{"compound": "hexagonal KNb₂S₄", "space_group": "P6̄m2, no. 187", "system": "(0001) slab, a different cut", "method": "DFT-r2SCAN", "surface energy [J/m²]": 0.65}
{"compound": "775 °C-annealed WS₂ with a WSe₂ content of 25% and tantalum doping of 10^20.7 cm⁻³ (growth conditions: 1100 °C, anion share 0.6, 10^−3 bar hydrogen)", "method": "Our DFT code (r2SCAN)", "remark": "hydrogen from H2 or its compound with the anion, whichever gives it the lower chemical potential", "log10 of the p-type carrier density in 1/cm³": 20.70, "solute supersaturation Δμ [eV]": -0.139}
{"compound": "orthorhombic Rb₃ScAs₂", "space_group": "Ibam, no. 72", "method": "r2SCAN+rVV10", "D_calc [g/cm³]": 3.44, "decomposition energy ΔE_d (compound minus competing phases) [meV per atom]": -31, "energy of cohesion [eV per atom]": 2.99}
{"compound": "tetragonal SrRuP", "space_group": "P4/nmm, no. 129", "method": "r2SCAN+rVV10", "mean atomic volume [A^3/atom]": 24.0}
{"compound": "Ge in Si(001) under Br at Δμ = −0.7 eV", "method": "DFT-r2SCAN", "E_surf [J/m²]": 1.05, "critical Δμ for surface clearing [eV]": -1.07, "distance to the nearest phase boundary [eV]": 0.36}
{"compound": "monoclinic HfO(SO₄)", "space_group": "C2/c, no. 15", "method": "DFT-HSE06", "computed band-gap energy [eV]": 5.67}
{"compound": "aluminum-doped 4H-SiC with a doping concentration of 10^17.2 cm⁻³, annealed at 1200 °C after growth at 1400 °C, an anion share of 1 and a hydrogen pressure of 10^−1 bar", "method": "VASP (PBEsol with hybrid band edges)", "remark": "hydrogen from H2 or its compound with the anion, whichever gives it the lower chemical potential", "log10 of the p-type carrier density in 1/cm³": 15.38, "solute supersaturation Δμ [eV]": -1.13}
{"compound": "tetragonal ordered NaBr₀.₂Cl₀.₈", "space_group": "I4/mmm, no. 139", "method": "DFT-r2SCAN", "self-trapping energy for holes [eV]": 0.83, "STH level depth [eV]": 2.68}
{"compound": "TlCu4Se3", "space_group": "P4/mmm", "method": "r2SCAN+rVV10", "heat of formation [eV per atom]": -0.23}
{"compound": "tetragonal Sc₂Ru", "space_group": "I4/mcm, no. 140", "system": "treated as non-magnetic", "method": "DFT-PBE", "mean atomic volume [A^3/atom]": 20.0}
{"compound": "monoclinic La₄Ni₂CdSn", "space_group": "P2₁/m, no. 11", "method": "DFT-r2SCAN", "mean atomic volume [A^3/atom]": 28.1}
{"compound": "LiLa2Rh2", "space_group": "P4/mbm", "system": "(100) surface", "method": "DFT-r2SCAN", "surface energy [J/m²]": 0.64}
{"compound": "triclinic Sr₂ThC₆", "space_group": "P1̄, no. 2", "method": "r2SCAN+rVV10", "magnetic moment [μB/atom]": 0.00}
{"compound": "tetragonal AuI", "space_group": "P4₂/ncm, no. 138", "method": "r2SCAN+rVV10", "heat of formation [eV per atom]": -0.03, "measured": "formation enthalpy 0.8 kJ/mol, or 0.0041 eV/atom (298 K)"}
{"compound": "tetragonal ZrFe₂Si₂", "space_group": "I4/mmm, no. 139", "system": "treated as non-magnetic", "method": "DFT-r2SCAN", "heat of formation [eV per atom]": -0.48}
{"compound": "Li5NBr2", "space_group": "Immm", "method": "DFT-HSE06", "computed band-gap energy [eV]": 3.34}
{"compound": "monoclinic AgCuO₂", "space_group": "C2/m, no. 12", "method": "DFT-r2SCAN", "magnetic moment [μB/atom]": 0.00}
{"compound": "trigonal PdPtSb₂", "space_group": "P3̄m1, no. 164", "method": "DFT-PBEsol", "heat of formation [eV per atom]": -0.45}
{"compound": "tetragonal KNi₂As₂", "space_group": "I4/mmm, no. 139", "method": "DFT-PBE", "computed band-gap energy [eV]": 0.00}
{"compound": "trigonal V₆C₂N", "space_group": "P3̄1m, no. 162", "method": "DFT-r2SCAN", "D_calc [g/cm³]": 5.98, "decomposition energy ΔE_d (compound minus competing phases) [meV per atom]": -2, "energy of cohesion [eV per atom]": 6.09, "density of states at the Fermi level [per eV per atom]": 0.46}
{"compound": "CsCl-type TlBr", "system": "(111) slab", "method": "r2SCAN+rVV10", "E_vac − E_VBM (semilocal DFT) [eV]": 5.64, "electron affinity χ from a semilocal functional [eV]": 3.47}
{"compound": "rhombohedral Ba₂Pt", "space_group": "R3̄m, no. 166", "system": "(0001) slab", "method": "DFT-PBE", "surface energy [J/m²]": 0.18}
{"compound": "hexagonal LaAuSn", "space_group": "P6₃mc, no. 186", "system": "(0001) slab", "method": "r2SCAN+rVV10", "surface energy [J/m²]": 1.34}
{"compound": "hexagonal BaSn₃O₄", "space_group": "P6̄2c, no. 190", "method": "DFT-r2SCAN", "mean atomic volume [A^3/atom]": 19.5}
{"compound": "orthorhombic KNa₂AuO₂", "space_group": "Pnnm, no. 58", "method": "DFT-r2SCAN", "heat of formation [eV per atom]": -1.21}
{"compound": "AcAl11GeO17N2", "space_group": "Cmc21", "method": "DFT-r2SCAN", "mean atomic volume [A^3/atom]": 9.4}
{"compound": "Cs2LiScI6", "space_group": "P-3m1", "method": "DFT-HSE06", "computed band-gap energy [eV]": 3.27}
{"compound": "Hf2Si", "space_group": "I4/mcm", "method": "DFT-r2SCAN", "mean atomic volume [A^3/atom]": 18.5}
{"compound": "zinc-doped GaAs with a dopant concentration of 10^18.75 cm⁻³, annealed at 350 °C after growth at 550 °C, an anion share of 0.5 and a hydrogen partial pressure of 10^−3.5 bar", "method": "HSE (33% exact exchange) defect energies in mass action", "log10 of the p-type carrier density in 1/cm³": 18.75, "decimal logarithm of the compensation charge density in cm⁻³": 12.96, "solute supersaturation Δμ [eV]": -0.202}
{"compound": "hexagonal ReSiB₂P₃", "space_group": "P6₃mc, no. 186", "system": "(101̄0) slab", "method": "DFT-r2SCAN", "surface energy [J/m²]": 2.18}
{"compound": "ZnAl₂O₄ spinel", "method": "DFT-r2SCAN", "clamped-ion permittivity ε_∞ computed with the r2SCAN functional": 3.22}
{"compound": "rhombohedral Rh(HF₂)₃", "space_group": "R3̄, no. 148", "system": "(31̄2̄1) slab", "method": "r2SCAN+rVV10", "remark": "may be polar", "surface energy [J/m²]": 0.60}